Computed values

According to r2SCAN+rVV10 with PBEsol's Born charges and ε∞, a (111) superlattice of perovskite SrTiO3 and BaTiO3 (3 and 1 cation planes in turn, stress-free, space group Cm, pseudocubic axes a ≤ b ≤ c, single domain at 0 K and fixed strain) (remark: this method missed its lab check; functionals disagree over twofold along one direction; the cell is polar, so this may be a frozen ferroelectric's response; omits the quantum motion that keeps real SrTiO3 non-polar) has an εs along a of 220 and a total (electronic + ionic) dielectric constant along b of 220.
At the DFT-PBEsol level, perovskite RbNbO3 (stress-free, space group Amm2, pseudocubic axes a ≤ b ≤ c, single domain at 0 K and fixed strain) (remark: the same calculation in r2SCAN+rVV10 missed its lab check; the perovskite cell is probably only metastable; a very soft mode makes the permittivity uncertain along one axis; the soft mode is very sensitive to the pseudopotentials; the cell is polar, so this may be a frozen ferroelectric's response; one mode may be slightly unstable) shows an εs along a of 1300, a total (electronic + ionic) dielectric constant along b of 17.6 and a c-axis static κ of 17.6.